{"compound": "VB4", "space_group": "Pnnm", "method": "DFT (r2SCAN)", "density ρ [g/cm³]": 4.00, "signed distance to the hull of all other phases (positive above) [meV/atom]": 144, "cohesive energy (E_coh) [eV per atom]": 6.21, "DOS(EF) [per eV per atom]": 0.31}
{"compound": "LiZnP", "space_group": "F-43m", "method": "DFT (r2SCAN)", "density ρ [g/cm³]": 3.69, "signed distance to the hull of all other phases (positive above) [meV/atom]": -132, "cohesive energy (E_coh) [eV per atom]": 2.80}
{"compound": "TiNa2F6", "space_group": "P-31c", "method": "DFT (r2SCAN)", "density ρ [g/cm³]": 2.85, "cohesive energy (E_coh) [eV per atom]": 4.80, "measured": "TiNa2F6 (hexagonal, P-3m1): density 2.78 g/cm³"}
{"compound": "Zr3AgTe6", "space_group": "R-3", "method": "r²SCAN+rVV10", "density ρ [g/cm³]": 6.58, "signed distance to the hull of all other phases (positive above) [meV/atom]": 30, "cohesive energy (E_coh) [eV per atom]": 4.53, "DOS(EF) [per eV per atom]": 0.36}